DFT results

BiAl(PO4)2 [C2/m] was studied in DFT (r2SCAN), where its atomic volume equals 11.7 Å^3/atom.

RbAt [Fm-3m] was studied in r²SCAN+rVV10, where its per-atom electron population of the occupied Rb(4p) states equals 6.0, its occupied Rb 4p band centre relative to the VBM equals -9.81 eV, its per-atom electron population of the occupied At(6p) states equals 5.7 and its occupied At 6p band centre relative to the VBM equals -0.50 eV.

Within DFT (r2SCAN), LaMg5Ag2 [Immm] is found to have a ρ × λ (worst axis) of 17.3 ×10⁻¹⁶ Ω m².

KRhF$_6$ [R$\bar{3}$m] was studied in r²SCAN shifted to the HSE06 gap, where its n$_{⊥c}$ (λ = 589 nm) equals 2.74 and its refractive index n in the crystallographic c direction at λ = 589 nm equals 2.50.

KCaYBr6 [P-31c] was studied in r²SCAN+rVV10, where its computed direct band gap equals 4.92 eV.

Ca$_3$ZrSi$_2$O$_9$ [P2$_1$/c] was studied in r²SCAN + spin-orbit coupling, where its E$_g$ (r2SCAN+SOC) equals 5.22 eV.

Ba$_2$MnTiO$_6$ [R$\bar{3}$m] was studied in r²SCAN+U, where its magnetization M equals 0.00 Bohr magnetons per atom.

silver zinc phosphate (AgZnPO$_4$) [I$\bar{4}$] was studied in DFT (r2SCAN), where its bulk/shear modulus ratio equals 4.71, its speed of longitudinal sound waves equals 4.83 km/s, its shear wave velocity equals 1.96 km/s, its average sound speed v$_{avg}$ equals 2.22 km/s, its Debye temperature equals 274 K and its lower limit of lattice thermal conductivity equals 0.83 W m-1 K-1.